With rev-vdW-DF2, we obtain for an ordered monolayer of the phosphonic acid C6H6F9O3P (R-PO(OH)2 → RPO3H* + H*, R = 1H,1H,2H,2H-perfluorohexyl, H* on a surface anion) on HfO2(001) (monoclinic, clean surface) (coverage 2.53 molecules nm⁻², 2 per surface cell) (remark: this kind of calculation missed its lab check; such tilts were far too large; protons moved, so the layer isn't quite the equation's product; includes a rearrangement of the surface) a mean θ_tilt (tail axis to surface normal) of 58.5 °.
With HSE06 (partly with r2SCAN force constants) + T-matrix and Boltzmann transport, we obtain for Pb on the C site (Pb_C) in beta-SiC (charge state +3, 3 unpaired electrons, free-carrier scattering neglected, defect concentration 1 × 10²⁰ cm⁻³, T = 300 K, RTA) (remark: the same calculation in r2SCAN missed its lab check on dopants that give free carriers; the defect's scattering is probably a little low; leaves out scattering by the defect's spin or reorientation; from a small supercell, whose images affect the defect strongly) a phonon frequency at 50% thermal conductivity accumulation of 5.5 THz and a cutoff phonon mean free path for 50% accumulation of κ_lat of 150 nm.
Calculations on a recoil event initiated on the fluorine sublattice of AlF3 (α-AlF3 lattice, atom bound to 2 Al, 176-atom simulation cell, 0 K, knock-on along [-0.81 -0.19 1 0.1], 79° from the nearest bond direction, trajectory line passing 0.8 Å from the F atom 3.3 Å in front, single simulation with 35.7 eV given to the recoil) with r2SCAN (remark: not checked against measurements; may depend on the cell's size, as an interstitial ended nearer an image of its vacancy) yield a stored energy of the relaxed damage of 5.48 eV.
With r2SCAN, we obtain for one impact of a neutral 25 eV Ar atom on β-Si3N4(0001) with 6.0 NH2/nm² and 6.0 NH/nm², then 5.3 HCl/nm² added (normally incident, aim offset 0.1 Å from the highest Si atom, line passing H (4.1 Å above the top) at 1.22 Å and H (3.1 Å above the top) at 0.33 Å, slab 0 K, at peak projectile force) (remark: not checked against measurements; one trajectory, not a mean) a potential energy with respect to the substrate at rest and the projectile at infinite separation of 5.97 eV.
Calculations on an O atom (neighbours Zn at 1.97 Å (which has 4 O), In at 2.15 Å (5 O), In at 2.18 Å (3 O), Zn at 2.27 Å (5 O); 3.51 Å from the defect) at an O vacancy holding one H (charge -1; as H on metal; the missing O was bonded to 1 In, 1 Ga and 1 Zn; nearest metals Ga at 1.6 Å, In at 1.9 Å, Zn at 1.9 Å, Ga at 3.2 Å and In at 3.5 Å) in a-InGaZnO4 obtained at a quenching rate of 3 K ps⁻¹ with LAK on r2SCAN geometries (remark: such values missed their lab check; a learned potential made the glass; metals trap two of the electrons, and in HSE06 such forms are almost never as stable as charge +1; includes a lasting rearrangement of the glass) yield a ¹⁷O quadrupole coupling constant (C_Q) of 3.28 MHz and an electric-field-gradient (EFG) asymmetry η of 0.32.
With r2SCAN + transition-state theory with a kT/h prefactor, we obtain for near-interface V_O, SiO2 on the polar faces of Al0.25Ga0.75N (3.0 Å into the amorphous SiO2 from interface 1, the metal face, (0001), of Al0.25Ga0.75N against SiO2, total charge 0, reaction: Si-Si + a free H atom → Si• + H-Si, or a bridge of H) (remark: one path at one site in one model; not checked against measurements) a log10 kf (kf in s⁻¹, ZPE-corrected) at 125 °C of 10.7, a log10 kf (kf in s⁻¹, ZPE-corrected) at 400 °C of 11.8, a log10 of the backward rate constant in s⁻¹, including ZPE correction, at 125 °C of 4.6 and a log10 of the backward rate constant in s⁻¹, including ZPE correction, at 400 °C of 8.2.
Calculations on the gas-phase reaction NbF5(PH3) → NbF5 + PH3 with a collision-limit estimate on ωB97M(2)//PBE0-D3(BJ) (remark: not checked against measurements) yield a log10 of an upper bound on the high-pressure rate constant in s⁻¹ at 200 °C of 11.2, a log10 of an upper bound on the high-pressure rate constant in s⁻¹ at 300 °C of 12.2 and a log10 of an upper bound on the high-pressure rate constant in s⁻¹ at 400 °C of 12.8.
Calculations on Pb-doped 4H-SiC (P6₃mc, 3.0×10²¹ cm⁻³, 6.25% of Si sites substituted) (neutral impurity under periodic boundary conditions, hexagonal-layer site surrounded by 4 C, site-symmetry group 3m, cell held at the undoped r2SCAN lattice, without spin-orbit coupling) with LAK on r2SCAN geometries (remark: not checked against measurements; another form is close in energy, and other methods may prefer it) yield an rms electron–defect scattering matrix element of the dopant multiplied by supercell volume Ω, for q = 1.18 Å⁻¹ at 0.00 eV from the conduction band edge of 34 eV Å³.
With PBEsol (partly with r2SCAN force constants) + T-matrix and Boltzmann transport, we obtain for Au on Zn's site in wurtzite ZnO in P63mc (charge +1, Au relaxed off the site, no free-carrier scattering, 1e20 defects/cm³, averaged over directions) (remark: the same calculation in r2SCAN missed its lab check on dopants that give free carriers; the defect's scattering is probably a little low; sensitive to a small gap between the defect's levels) a lattice thermal conductivity at 300 K with a boundary scattering length of 20 nm of 8.15 W/mK, a lattice thermal conductivity at 300 K with a boundary scattering length of 100 nm of 13.3 W/mK and a lattice thermal conductivity at 300 K with a boundary scattering length of 1000 nm of 18.9 W/mK.
Calculations on gaseous WH4Cl with ωB97X-D3(BJ) yield a dipole moment μ of 0.67 D.
With rev-vdW-DF2, we obtain for Ni-substituted C54-TiSi2(131) (one Ti site, 4.6 Å below the Si/Ti-terminated surface) (lattice constants ordered a < b < c) (remark: this method missed its lab check on pure metals) a substitution energy relative to bulk Ti and ferromagnetic bulk Ni of 1.76 eV.
Calculations on a neutral N atom on Si's site in Si(001)-(2×1):H at an in-plane strain of −1.5% (lateral cell area of 2.29 nm²) with HSE06-D3(BJ)//r2SCAN+rVV10 (remark: r2SCAN+rVV10 missed its lab check; includes a rearrangement of the surface; the dopant has lost some of that site's bonds) yield an E_seg(9→2), negative = favourable of -0.83 eV.
Calculations on a Ge–Cl defect pair (Ge_Zr–Cl_O) in baddeleyite (ZrO2) (-1 charge state, on the oxygen site with 3 zirconium neighbors between 2.05 and 2.16 Å) with r2SCAN (remark: such values missed their lab check, which had only other elements) yield an initial-state shift in Zr 3d core-electron binding energy (ΔCEBE) from its perfect-crystal value, for a single atom 3.1 Å from the defect center of -0.07 eV, an initial-state shift in Zr 3d core-electron binding energy (ΔCEBE) from its perfect-crystal value, for a single atom 3.2 Å from the defect center of -0.30 eV, an initial-state shift in Zr 3d core-electron binding energy (ΔCEBE) from its perfect-crystal value, for a single atom 3.4 Å from the defect center of -0.14 eV and an initial-state shift in Zr 3d core-electron binding energy (ΔCEBE) from its perfect-crystal value, for a single atom 4.3 Å from the defect center of -0.21 eV.
Calculations on Mn substituting for Al at the coincidence interface of NiAl(110) with Ta-terminated WC-type TaN(0001) (one solute atom per 1.51 nm², matched at 13:20 surface cells, rotated by 16.1°, TaN strained by 1.5% and -0.6%) with PBEsol (remark: not checked against measurements; an idealized interface, with no sites tried inside the TaN) yield a ΔE_seg for the lowest-energy segregation site, bulk NiAl substitutional reference (negative = attractive) of -0.44 eV.
With r2SCAN, we obtain for an In atom (neighbours O at 2.01, 2.12, 2.13, 2.23 and 2.27 Å; nearest metal Ga at 3.37 Å; 2.29 Å from the defect) at an O vacancy (charge +2; the missing O was bonded to 3 In and 1 Ga; nearest metals In at 2.1 Å, Ga at 2.2 Å, In at 2.3 Å, In at 2.6 Å and Ga at 3.4 Å) in In-Ga-O in the amorphous phase (In:Ga at. ratio 1:1) (remark: such values missed their lab check, which had only other elements; a learned potential made the glass; the sign means little, as η is near 1) a C_Q(¹¹⁵In) of -278 MHz and an electric-field-gradient (EFG) asymmetry η of 0.95.
With DLPNO-CCSD(T)/CBS//B3LYP-D4 plus ωB97M-V/SMD solvation, we obtain for the aqueous SiH2(GeH3)-GeH3 + F⁻ reaction (Si–Ge cleavage, SiGe cluster model) (with 2 extra explicit water molecules and 1 M etchant, via an associative route) (remark: this method missed its lab check; no saddle was found, so a constrained structure stands in for it; in ωB97M-V/SMD it lies below a neighboring minimum, so is no barrier from that side) a Gibbs free energy of TS2 (Si–Ge bond cleavage) relative to the separated reactants at 25 °C of 53.7 kJ/mol.
Calculations on adsorbed atomic Cl on the (110) surface of W in Im-3m (unreconstructed, with the step along [1-11], on the vicinal (5 4 -1) surface with terraces 11.6 Å wide, one Cl per 8.2 Å of step, with Cl in the terrace's middle, bonded to 3 W of the terrace) with PBEsol (remark: converged only to about 0.04 eV) yield a change in work function (Φ − Φ_clean) of -0.14 eV.
With G0W0@ωB97X-D3(BJ)//ωB97X-D3(BJ), we obtain for gaseous Mo(CO)5(OH2) (name: aquapentacarbonylmolybdenum) (remark: not checked against measurements) a binding energy of the occupied level numbered 7 from the HOMO, degenerate sets counted once of 15.5 eV, a binding energy of the occupied level numbered 8 from the HOMO, degenerate sets counted once of 15.9 eV, a binding energy of the occupied level numbered 9 from the HOMO, degenerate sets counted once of 16.7 eV, a binding energy of the occupied level numbered 10 from the HOMO, degenerate sets counted once of 17.8 eV, a binding energy of the occupied level numbered 11 from the HOMO, degenerate sets counted once of 18.5 eV and a binding energy of the occupied level numbered 12 from the HOMO, degenerate sets counted once of 18.9 eV.
With rev-vdW-DF2//r2SCAN+rVV10, we obtain for the reaction Si(CH3COO)* + CH3COOH(g) → Si(CH3COO)2* + H* (on O) at a top Si atom (originally bonded to 4 O) on amorphous SiO2 with a free OH coverage of 1.4 per nm² (A = 1.45 nm² per surface cell) (remark: not checked against measurements; a state may be metastable; another Si also takes a fifth neighbour, which the equation doesn't show; one patch of a glass that a learned potential made; the site is in a strained three-membered ring; the surface is metastable, as it has a lower form) an energy change on ligand uptake of -0.59 eV.
With TASK on r2SCAN geometries, we obtain for heavily Te-doped Si3Ge (P-4m2) with 3.12% substitution on the Ge sublattice (3.8×10²⁰ cm⁻³) (ordered alloy, periodically repeated neutral dopants, lattice constants fixed at the undoped r2SCAN values, no SOC) (remark: the same calculation in HSE06 missed its lab check) a calculated dopant-induced band-gap change ΔEg between host-derived band edges of -0.251 eV.
Calculations on Hf on the Al site (Hf_Al) in tetragonal ordered AlSb0.5As0.5 in P-4m2, tetragonal (alloy with an ordered atomic arrangement) with HSE06 (remark: this method missed its lab check on levels) yield a zero-phonon line for hole capture in charge state 0 of 1.16 eV, a reorganisation energy λ for hole capture by a centre of charge 0 of 0.16 eV, an average phonon energy for hole capture in charge state 0 of 26 meV, a Huang–Rhys factor S (lower bound, hole capture, q = 0) of 5.9, a classical hole capture barrier (q = 0) of 1.60 eV and a luminescence peak if a centre of charge 0 captures a hole radiatively of 1.00 eV.
Calculations on a shorted MIM capacitor with a wurtzite Al0.67Sc0.33N(0001) dielectric and Mo(110) electrodes (8 cation planes thick, ordered alloy with zigzag chains of the rarer cation, bcc Mo strained to fit the film, single domain, with Ga in place of all the outermost cations at its top interface, polarized toward the top interface, at the interface that the polarization points away from) with r2SCAN+rVV10 (remark: not checked against measurements) yield an area-normalised count of contacts from film scandium to electrode molybdenum of 15.7 per nm², a closest Sc(film)···Mo(electrode) contact of 2.75 angstrom and an average Sc–Mo contact length (Sc in the film, Mo in the electrode) of 3.29 angstrom.
Calculations on a Hf atom (bonded to 7 O at 2.15 to 2.28 Å and 1 N at 2.19 Å; bonded to the added N; 3.1 Å into the monoclinic HfO2(010) from the electrode's outer plane) at N on O's site (2.1 Å into the monoclinic HfO2(010) from the electrode's outer plane) in a stack of m-HfO2(010) with TiN(001) top and bottom electrodes and 3.7 additional O atoms per nm² with r2SCAN ΔSCF (remark: atoms' shifts narrowly missed their lab check; one small model of the interface; the oxide's binding energies are probably too high) yield a Fermi-referenced Hf 4f binding energy of the solid minus the vacuum-referenced value for HfF4 gas of -8.30 eV.
With DD-PBE0 on HSE06 geometries, we obtain for a N–La defect pair (N_O–La_Zr) in zircon-type ZrSiO4 (charge 0, spin 1, about Cs symmetry, nucleus: O with 1 Si at 1.61 Å, 1 Zr at 2.16 Å and 1 La at 2.34 Å, 2.76 Å from the atom with the most spin) (remark: the ground state is unsure) a ¹⁷O isotropic hyperfine coupling constant of -1.12 MHz, an anisotropic ¹⁷O hyperfine coupling constant b (A∥ = a + 2b) of -1.05 MHz, a ¹⁷O quadrupolar coupling constant CQ of -3.00 MHz and an integrated spin magnetization in the atom's Voronoi volume of 0.013 electrons.
With r2SCAN-D4/SMD//B3LYP-D4, we obtain for the aqueous cleavage of the Si-O bond of SiH(SiH3)2-OH (a cluster model of silicon) by F⁻ (with 3 extra explicit water molecules and 1 M etchant, via an associative route) (remark: this method missed its lab check; the change with temperature is unreliable; rough, as its top isn't a saddle) a log10 of the reaction rate per bond in 1/s from the Eyring equation at 80 °C with 1 M etchant of -1.0.
With PBEsol, we obtain for the band of the symmetric Si-H stretch of SiH2 bonded to two Si (one mode per cell) at the reacting site after the step Si2H6(g) → Si2H5* + H* (at the two atoms of one dimer (bare Si and bare Si)) on bare Si0.5Ge0.5(001)-2×1 (A_cell = 2.5 nm²) (remark: the product may have lower forms) a mean length of the bonds involved in the stretch of 1.503 angstrom.
Calculations on an O atom (bonded to 1 In and 3 Zn at 1.93 to 2.15 Å) in amorphous In-Ga-Zn-O (In:Ga:Zn = 5:1:6) (pristine structure from quench run 6) with r2SCAN (remark: such values missed their lab check; a learned potential made the glass) yield a ¹⁷O quadrupole coupling constant (C_Q) of -1.72 MHz and an electric-field-gradient (EFG) asymmetry η of 0.85.
Calculations on the aqueous oxidation of the Si-H bond of Si-H at a corner of a ten-atom cage cut from silicon and capped with H, as on a (111) face (a cluster model of silicon) by H2O2 with F⁻ (3 additional explicit water molecules, 1 M preassociated etchant, stepwise oxidation) with PBE0-D3(BJ)/SMD//B3LYP-D4 (remark: this method missed its lab check) yield a ΔGRC relative to isolated reactants (T = 25 °C) of 21.7 kJ/mol, a Gibbs free energy of the first transition state (Si-O bond formation and 2 H transfers) relative to the separated reactants at 25 °C of 84.3 kJ/mol, a Gibbs free energy of the intermediate (adduct) relative to the separated reactants at 25 °C of 69.7 kJ/mol, a G_rel of TS2 (H–O formation + Si–H scission + O–O scission + H transfer, 25 °C, zero at isolated reactants) of 115.2 kJ/mol and a Gibbs energy ΔG of the post-reactive complex relative to the reactants at infinite separation (25 °C) of -383.3 kJ/mol.
Calculations on NH3* on PhEt-covered Ru(10-15) (1.8 PhEt nm⁻²) (1.69 nm² cell, PhEt: ethylbenzene) with rev-vdW-DF2 (remark: this method missed its lab check on clean surfaces) yield an adsorbate binding energy (negative = attractive) of -0.95 eV.
Calculations on dissociation of adsorbed Al(CH3)3 into adsorbed Al(CH3)2 and CH3 on Al/Ni-terminated NiAl(110) with 1.2 1,4-diisopropyl-1,4-diazabutadiene (iPr-dad) per nm² already adsorbed (1.64 nm² cell, iPr-dad: 1,4-diisopropyl-1,4-diazabutadiene) with optB88-vdW//rev-vdW-DF2 (remark: the same calculation in rev-vdW-DF2 missed its lab check on clean surfaces' barriers) yield an ETS − EIS, with the adsorbed reactant as initial state of 0.30 eV, a reverse activation energy relative to the separately adsorbed products of 0.27 eV and an ETS − E(gas-phase reactant) of -0.87 eV.
Calculations on an O atom (neighbours In at 2.07 Å (which has 5 O), In at 2.10 Å (4 O), In at 2.13 Å (5 O)) in amorphous In-Ga-Zn-O (In:Ga:Zn = 3:2:1) (sample 2, generated by quenching, no defect introduced, smeared by 1 eV, energy axis anchored to the peak position measured for ZnO) with LAK with a full core hole on r2SCAN geometries (remark: such values missed their lab check; a learned potential made the glass) yield a X-ray absorption onset E_onset at the O K edge (0.25 Mb criterion) of 531.44 eV, an O K-edge XAS centroid (528–548 eV) of 538.15 eV, a position of the 1st of 3 absorption peaks at the O K edge of 532.8 eV, a hν at the 2nd of 3 O K-edge absorption maxima of 537.6 eV and an O K-edge absorption peak energy (3rd of 3 peaks) of 545.0 eV.
With r2SCAN, we obtain for an O atom (bonded to 2 In and 2 Ga at 1.87 to 2.59 Å) in amorphous In-Ga-Zn oxide (In:Ga:Zn = 2:3:1) (defect-free, quenched sample 3) (remark: such values missed their lab check; a learned potential made the glass) a ¹⁷O quadrupole coupling constant (C_Q) of 3.86 MHz and an electric-field-gradient (EFG) asymmetry η of 0.67.